{"compound": "IrCo9", "space_group": "P-6m2", "system": "substitutional palladium on the cobalt site (site 1 of 5), dopant: Pd, 3.7%", "method": "DFT (r2SCAN)", "density of states within about 0.4 eV of the Fermi level [states/eV per atom]": 0.833, "spin polarisation near the Fermi level [%]": -61.61, "net spin moment of the cell [μB]": 48.73, "largest spin moment on one atom [μB]": 2.056}
{"compound": "MgAu5Ag2", "space_group": "C2/m", "system": "neutral silver antisite on the magnesium site, 32-atom supercell", "method": "SOGGA11", "density of states within about 0.4 eV of the Fermi level [states/eV per atom]": 0.288}
{"compound": "1T-TiSe2", "system": "substitutional vanadium on the titanium site, 1/9 substitution", "method": "rVV10", "density of states within about 0.4 eV of the Fermi level [states/eV per atom]": 0.426, "spin polarisation near the Fermi level [%]": 21.97, "net spin moment of the cell [μB]": 1.315, "largest spin moment on one atom [μB]": 1.199}
{"compound": "Ga4AsPSb2", "space_group": "P-1", "method": "DFT-PBEsol", "density of states within about 0.4 eV of the Fermi level [states/eV per atom]": 0.417, "energy of mixing from Ga2PSb and Ga2AsSb in the C2/m structure [meV/atom]": 4.312}